{"compound": "wurtzite AlN with Mg on 8.33% of the cation sites and Hf on 8.33% of the cation sites", "system": "(0001) film at +2% biaxial strain, one quasi-random Al40Mg4Hf4N48 cell", "method": "DFT (PBEsol)", "remark": "not checked against measurements", "cell length a [Å]": 3.243, "lattice constant c [Å]": 4.914}
{"compound": "fcc rhodium(111) electrodes sandwiching roughly 10 Å of melt-quenched W2C", "system": "mean of 3 small samples, listed from the bottom up, close-packed rows parallel, the two leads aligned", "method": "DFT (r2SCAN)", "remark": "this method missed its lab check; a learned potential made the glass; it has moments that may be an artifact", "W_sep (rigid) at the weakest rigid cut [J m⁻²]": 3.70, "relaxed work of separation at the weakest unrelaxed cut [J m⁻²]": 3.43}
{"compound": "SrTiO3 (perovskite, 4 f.u. cell, 1 Zr in place of Ti)", "system": "P1 film, (110) orientation, epitaxially clamped to SrRuO3", "method": "r²SCAN+rVV10", "remark": "not checked against measurements; for one orientation of the dopants", "maximum deviation of oxygen from its ideal crystallographic position [Å]": 0.36}
{"compound": "amorphous SiO2 surface bearing 4.1 OH groups per nm²", "system": "reaction Mo(CO)6 → Mo(CO)5* + CO at a full inhibitor layer of trimethoxy(phenyl)silane (bound by SiPh(OMe)3 + H* → SiC8H11O2* + CH4O; 2.1 per nm²), surface cell area 1.45 nm², p = 10 Pa", "method": "transition-state theory on rev-vdW-DF2//r²SCAN+rVV10", "remark": "not checked against measurements; from a constrained structure, not a true saddle; one patch of a glass that a learned potential made; the slab has a lower form; with estimated vibrations", "log10(net TOF / s⁻¹) at 150 °C, without competing reactions": -19.8, "log10(net TOF / s⁻¹) at 250 °C, without competing reactions": -16.1, "log10(net TOF / s⁻¹) at 350 °C, without competing reactions": -13.6}
{"compound": "gaseous TiCp(OH)3", "system": "name: (cyclopentadienyl)trihydroxotitanium", "method": "binary-encounter-Bethe (BEB) theory on Hartree-Fock orbitals with an ωB97M-V threshold", "remark": "not checked against measurements; Hartree-Fock's electronic state may differ from DFT's", "σ_max (total electron-impact ionization) [Å²]": 18.4, "peak position of the electron-impact ionization cross section [eV]": 84}
{"compound": "aluminum atom replacing tungsten in a free-standing 2H-WSe2 monolayer", "method": "hybrid DFT (HSE06)", "most positive stable charge state [e]": 0.00, "stable charge state, min. [e]": -2}
{"compound": "polar orthorhombic Hf0.5Zr0.5O2 (space group 29) with cation-site Sc at 6.25% and compensating O vacancies on 1.56% of the O sublattice", "system": "(111) layer under equibiaxial strain of +3%, one Hf15Zr15Sc2O63 special quasi-random cell, domain-wall-free polarization reversal through the tetragonal phase", "method": "HSE06 on r²SCAN+rVV10 geometries", "remark": "not checked against measurements", "polarization reversal barrier [meV per formula unit]": 21.7}
{"compound": "gas-phase reaction Zr(NMe2)3(OEt) → ZrH(NMe2)3 + MeCHO", "method": "ωB97M-V//PBE0-D3(BJ)", "remark": "not checked against measurements; the saddle lies below the separated products", "single-step barrier height in enthalpy at 298 K [kJ mol⁻¹]": 202.7, "Gibbs activation energy of the one-step reaction at 298 K and 1 bar [kJ mol⁻¹]": 207, "Gibbs activation energy of the one-step reaction at 500 K and 1 bar [kJ mol⁻¹]": 209, "Gibbs activation energy of the one-step reaction at 700 K and 1 bar [kJ mol⁻¹]": 210}
{"compound": "clean (100) surface of TiN", "system": "RuO4 adsorbed on a full inhibitor layer of pyridine (bound by pyridine → C5H4N* + ½ H2; 4.5 per nm²), less one molecule per cell,, surface cell area 1.78 nm², p = 10 Pa", "method": "transition-state theory on r²SCAN+rVV10", "remark": "not checked against measurements; its electronic state is in doubt; with estimated vibrations", "log10(θ) at adsorption-desorption equilibrium for the intact molecule, 250 °C, reactions ignored": 0.0}
{"compound": "gaseous Pd(CO)4", "system": "name: tetracarbonylpalladium", "method": "PBE0-D3(BJ)//ωB97X-D3(BJ)", "remark": "not checked against measurements", "vertical ionization energy [eV]": 8.98, "adiabatic ionisation potential (AIP) [eV]": 8.17, "adiabatic electron affinity (anion is a weakly bound complex of fragments) [eV]": 0.62, "vertical detachment energy (VDE) of the anion as a loosely bound fragment complex [eV]": 1.17}
{"compound": "Al7N8Sc", "space_group": "Cm, #8", "system": "P_Al, alloy with ordered site occupancy, 2a crystallographic site with 4 adjacent nitrogen atoms, 1.91 Å away on average", "method": "hybrid DFT (HSE06)", "P–N nearest-neighbour bond length for charge +2 [Å]": 1.67, "P displacement from the ideal lattice site, charge state +2 [Å]": 0.02, "P–N nearest-neighbour bond length for charge 0 [Å]": 1.72, "P displacement from the ideal lattice site, charge state 0 [Å]": 0.16, "P–N nearest-neighbour bond length for charge -1 [Å]": 1.70, "P displacement from the ideal lattice site, charge state -1 [Å]": 0.59}
{"compound": "gaseous RuI4", "system": "name: ruthenium tetraiodide", "method": "B2GP-PLYP-D3(BJ)//ωB97X-D3(BJ)", "remark": "not checked against measurements; spin-contaminated; probably a little low, as the bonds to iodine come out too short", "vertical electron affinity (VEA) [eV]": 2.62}
{"compound": "the gas-phase ion-pair formation e⁻ + SiMe2Br2 → SiMeBr2⁺ + CH3⁻ + e⁻", "method": "PBE0-D3(BJ)//ωB97X-D3(BJ)", "remark": "not checked against measurements", "minimum energy thermochemically required for the reaction at 0 K [eV]": 11.02}
{"compound": "elementary step AlI2* + CuI* → AlI3* + Cu* on Al-terminated θ-CuAl2(001)", "method": "rev-vdW-DF2", "remark": "this method missed its lab check; the saddle is only one stage's, and another may be higher; DFT didn't follow the whole path", "ETS − EIS, with the reactants adsorbed separately as the initial state [eV]": 0.52}
{"compound": "reaction Al(acac)(CH3)* → Al(acac)* + CH3* on Rh(211)", "system": "acac: acetylacetonate", "method": "harmonic transition-state theory on r²SCAN+rVV10//rev-vdW-DF2", "remark": "the same calculation in rev-vdW-DF2 missed its lab check on barriers; the slab's lower magnetic state isn't used", "log10(k1/s⁻¹), forward step, T = 200 °C": 12.6, "log10(k1/s⁻¹), forward step, T = 300 °C": 12.7, "log10(k1/s⁻¹), forward step, T = 400 °C": 12.8, "base-10 logarithm of the per-site reverse rate constant in s⁻¹ at 300 °C and unit coverages": 8.7}
{"compound": "polar orthorhombic ZrO2 (space group 29) with cation-site Be at 6.25% and compensating O vacancies on 3.12% of the O sublattice", "system": "σ = 0, Zr30Be2O62 SQS (one configuration), homogeneous P reversal through P4_2/nmc", "method": "r²SCAN+rVV10", "remark": "not checked against measurements; the tetragonal structure is distorted; the reversed state isn't stable", "barrier toward the tetragonal phase [meV per formula unit]": 27.9}
{"compound": "amorphous Si3N4 with 4.3 NH2 and 4.3 NH per nm²", "system": "reaction HexSH → C6H13S* + H* (by S-H scission, opening one of the surface's Si-N bonds; HexSH = hexanethiol), 1.16 nm² cell", "method": "r²SCAN+rVV10", "remark": "its edge-sharing tetrahedra may be unusually reactive; one patch of a glass that a learned potential made; the slab has a lower form", "length of the new H-N bond in the product [Å]": 1.01, "length of the new S-Si bond in the product [Å]": 2.19}
{"compound": "electron-impact ion-pair formation from gas-phase Mo(CO)2 producing Mo(CO)⁻ and CO⁺", "method": "PBE0-D3(BJ)//ωB97X-D3(BJ)", "remark": "not checked against measurements; a ground state's spin is unsure", "minimum energy thermochemically required for the reaction at 0 K [eV]": 15.11}
{"compound": "aqueous cleavage of the B-O bond of B(OH)2-OSi(OH)3 (a cluster model of borosilicate glass) by NH2OH (by its O)", "system": "1 M etchant, 3 more waters treated explicitly, associative channel", "method": "ωB97M-V/SMD//B3LYP-D4", "remark": "this method missed its lab check", "Gibbs free energy of the reactant complex relative to the separated reactants at 25 °C [kJ mol⁻¹]": 13.4, "relative Gibbs energy of TS1 (B-O formation, 25 °C, separated reactants taken as zero) [kJ mol⁻¹]": 36.3, "Gibbs free energy of the first intermediate (adduct) relative to the separated reactants at 25 °C [kJ mol⁻¹]": 2.4, "Gibbs free energy of the second transition state (H transfer) relative to the separated reactants at 25 °C [kJ mol⁻¹]": 48.3, "relative free energy at 25 °C of the adduct formed as the second intermediate, with the sum of the isolated reactants set to zero [kJ mol⁻¹]": 47.8, "relative Gibbs energy of TS3 (B-O scission, 25 °C, separated reactants = 0) [kJ mol⁻¹]": 49.6}
{"compound": "aqueous conversion of [Ti(H2NSO3)(OH)3(H2O)2] (distorted octahedral, singlet, ligand bound by 1 amide N) to [Ti(H2NSO3)(OH)3(H2O)] (octahedral, singlet, ligand bound by 1 amide N and 1 sulfuryl O)", "system": "balanced by liquid water; ligand, in any protonation state: sulfamate", "method": "ωB97M-V/SMD//B3LYP-D4 with no outer waters", "remark": "not checked against measurements", "ΔG° at 25 °C [kJ mol⁻¹]": -9.4}
{"compound": "wurtzite AlN co-doped with 12.5% Mg and 12.5% Zr on the cation sublattice, with the dopants forming complete columns along the c axis", "system": "Al36Mg6Zr6N48 periodic cell, no epitaxial constraint, relaxed lattice", "method": "hybrid DFT (HSE06)", "remark": "not checked against measurements", "cell length a [Å]": 3.212, "lattice constant c [Å]": 4.995}
{"compound": "D03 LaMg3", "system": "geometry optimized at the r²SCAN level", "method": "HSE06 + Boltzmann transport with a constant mean free path", "remark": "the same calculation in r2SCAN missed its lab check", "low-field ordinary Hall constant at 295 K (positive if hole-like) [×10⁻¹⁰ m³/C]": -2.02}
{"compound": "amorphous In-Zn oxide (In:Zn = 1:2)", "system": "O atom (bonded to 2 In and 2 Zn; 2.72 Å from the defect) at an O vacancy holding one H (charge +1; as H on metal; the missing O was bonded to 2 In and 2 Zn; nearest metals Zn at 1.9 Å, In at 2.1 Å, In at 2.3 Å, Zn at 2.9 Å and Zn at 3.5 Å)", "method": "DFT (r2SCAN)", "remark": "not checked against measurements; a learned potential made the glass; without the cell's charged background, about 0.2 eV higher per unit of positive charge; with the core hole its sign may differ", "O 1s binding energy shift in the initial-state approximation, relative to the O mean in the pristine film [eV]": 0.14, "O 1s binding energy shift without final-state effects, relative to the same atom in the absence of the defect [eV]": 0.20}
{"compound": "Cl adatom on a freestanding 2H-MoS2 monolayer", "method": "hybrid DFT (HSE06)", "q at EF = E_VBM + Eg/2 [e]": 0.00, "most positive stable charge state [e]": 1, "stable charge state, min. [e]": -1}
{"compound": "amorphous InGaZnO_x (In/Ga/Zn molar ratio 1/3/6)", "system": "Zn atom (bonded to 4 O at 1.89 to 1.97 Å), no defects, quench #2", "method": "LAK on r²SCAN geometries", "remark": "such values missed their lab check; a learned potential made the glass", "QCC C_Q for Zn-67 [MHz]": 8.1}
{"compound": "hexagonal B2Re", "system": "geometry optimized at the r²SCAN level", "method": "LAK + Boltzmann transport with a constant mean free path", "remark": "not checked against measurements", "transverse ordinary magnetoresistance Δρ/ρ0 (three-axis mean, B × mean free path = 100 T·nm) [%]": 0.15, "transverse ordinary magnetoresistance Δρ/ρ0 (three-axis mean, B × mean free path = 1000 T·nm) [%]": 7.6, "orbital contribution to the longitudinal magnetoresistance at Bλ = 100 T nm, averaged over x, y and z [%]": 0.062, "orbital contribution to the longitudinal magnetoresistance at Bλ = 1000 T nm, averaged over x, y and z [%]": 3.6}
{"compound": "gas-phase reaction HF + Si(CH3)(OSiH3)3 → CH4 + SiF(OSiH3)3", "system": "second reactant: a molecular model of a methyl; surface modeled: a low-k organosilicate", "method": "transition-state theory with Eckart tunneling on CCSD(T)//ωB97X-D3(BJ)", "remark": "not checked against measurements", "log₁₀ of the second-order rate constant (cm³ molecule⁻¹ s⁻¹) in the infinite-pressure limit at 100 °C": -35.4, "log₁₀ of the second-order rate constant (cm³ molecule⁻¹ s⁻¹) in the infinite-pressure limit at 200 °C": -30.8, "log₁₀ of the second-order rate constant (cm³ molecule⁻¹ s⁻¹) in the infinite-pressure limit at 300 °C": -27.8, "log₁₀ of the second-order rate constant (cm³ molecule⁻¹ s⁻¹) in the infinite-pressure limit at 400 °C": -25.6}
{"compound": "hydroxylated m-ZrO2(-111) slab carrying 4.5 bridging OH per nm²", "system": "tricarbonyl(trimethylenemethane)ruthenium adsorbed on a full inhibitor layer of (dimethylamino)trimethylsilane (bound by SiMe3(NMe2) + H* → SiC3H9* + C2H7N; 3.0 per nm²), surface cell area 1.33 nm², p = 10 Pa", "method": "transition-state theory on rev-vdW-DF2//r²SCAN+rVV10", "remark": "not checked against measurements; with estimated vibrations", "log10(θ) at adsorption-desorption equilibrium for the intact molecule, 250 °C, reactions ignored": -10.7}
{"compound": "dissociative attachment process e + Rh(O)H2 → H + Rh(O)H⁻ in the gas phase", "method": "PBE0-D3(BJ)//ωB97X-D3(BJ)", "remark": "not checked against measurements; a ground state's spin is unsure", "minimum energy thermochemically required for the reaction at 0 K [eV]": 0.71}
{"compound": "MoN", "space_group": "Pnma, #62", "system": "W_Mo, rich limits from the elemental reference phases or the onset of spontaneous vacancy formation, neglecting secondary compound phases", "method": "DFT (r2SCAN)", "remark": "not checked against measurements; the perfect host can distort, which makes this less sure", "E_sol(W), Mo-rich, μ_W = E_bulk(W) [eV]": 0.38, "E_sol(W), N-rich, μ_W = E_bulk(W) [eV]": -0.64}
{"compound": "the reaction TiCpCl* → TiCl* + (Cp)* on Si-terminated TiSi(210) (axes b < c < a)", "method": "harmonic transition-state theory on r²SCAN+rVV10//rev-vdW-DF2", "remark": "the same calculation in rev-vdW-DF2 missed its lab check on barriers; DFT didn't follow the whole path", "log10(k1/s⁻¹), forward step, T = 200 °C": -5.1, "log10(k1/s⁻¹), forward step, T = 300 °C": -1.8, "log10(k1/s⁻¹), forward step, T = 400 °C": 0.5, "base-10 logarithm of the per-site reverse rate constant in s⁻¹ at 300 °C and unit coverages": 10.5}
{"compound": "H⁺ fragment ion production via e⁻ + NH2 → NH + H⁺ + 2e⁻ in the gas phase", "method": "ωB97M-V//ωB97X-D3(BJ)", "remark": "not checked against measurements", "minimum energy thermochemically required for the reaction at 0 K [eV]": 17.41}